the aqueous reaction H2O2 + SiH2(OH)(SiH2SiH3) → H2O + SiH2(OH)(OSiH2SiH3), undissociated molecules at 1 mol/L in pure water, no explicit solvent by LC-ωPBE-D3(BJ)/SMD//B3LYP-D4 (remark: checked against only a few measurements) => Gibbs free energy of reaction at 25 °C -511.6 kJ/mol
aqueous reaction with reactants NH3 and Si(OH)3(OSiH3) and products Si(OH)3(NH2) and SiH3(OH), undissociated molecules at 1 mol/L in pure water, no explicit solvent by r²SCAN-D4/SMD//B3LYP-D4 (remark: checked against only a few measurements) => Gibbs free energy of reaction at 25 °C 51.2 kJ/mol
reaction of SiF2(NH2)2 with H3PO4 in aqueous solution to form NH3 and SiF2(NH2)(OP(O)(OH)2), undissociated molecules at 1 mol/L in pure water, no explicit solvent by PBE0-D3(BJ)/SMD//B3LYP-D4 (remark: checked against only a few measurements) => Gibbs free energy of reaction at 25 °C -23.0 kJ/mol
H2O + SiF3(OB(OH)2) → B(OH)3 + SiF3(OH) (in water), undissociated molecules at 1 mol/L in pure water, no explicit solvent by PBE0-D3(BJ)/SMD//B3LYP-D4 (remark: checked against only a few measurements) => Gibbs free energy of reaction at 25 °C -15.4 kJ/mol
the aqueous reaction NH2OH + SiF(OH)2(OSiH3) → SiF(OH)2(ONH2) + SiH3(OH), undissociated molecules at 1 mol/L in pure water, no explicit solvent by ωB97M-V/SMD//B3LYP-D4 (remark: checked against only a few measurements) => Gibbs free energy of reaction at 25 °C 19.0 kJ/mol, ΔE_elec of reaction 20.4 kJ/mol
aqueous reaction with reactants H2O and Ge(OH)(GeH3)(SiH3)2 and products GeH4 and Ge(OH)2(SiH3)2, undissociated molecules at 1 mol/L in pure water, no explicit solvent by LC-ωPBE-D3(BJ)/SMD//B3LYP-D4 (remark: checked against only a few measurements) => Gibbs free energy of reaction at 25 °C -2.9 kJ/mol
H3PO4(aq) + SiF(OH)2(OSiH3)(aq) → SiF(OH)2(OP(O)(OH)2)(aq) + SiH3(OH)(aq), undissociated molecules at 1 mol/L in pure water, no explicit solvent by DLPNO-CCSD(T)/CBS//B3LYP-D4 plus ωB97M-V/SMD solvation (remark: checked against only a few measurements) => Gibbs free energy of reaction at 25 °C 17.7 kJ/mol
HF + B(NH2)2(NHB(OH)(NH2)) → B(NH2)3 + BF(OH)(NH2) (in water), undissociated molecules at 1 mol/L in pure water, no explicit solvent by PBE0-D3(BJ)/SMD//B3LYP-D4 (remark: ωB97M-V favors borates' fluorination far too much, to judge by measurements; the continuum hydrates HF too weakly) => Gibbs free energy of reaction at 25 °C -57.5 kJ/mol